Computed values

crystal	symmetry	theory	result
Sr<sub>4</sub>Al<sub>7</sub>Si<sub>16</sub> (strontium aluminum silicide)	P-43n	DFT-r2SCAN	B<sub>0</sub> 74 GPa
CuScS<sub>2</sub> (copper scandium sulfide)	P3m1	r2SCANh	electronic dielectric constant 8.07; lowest Γ-point optical vibrational wavenumber 98 cm^-1; highest Γ-point phonon frequency including LO–TO splitting 403 cm^-1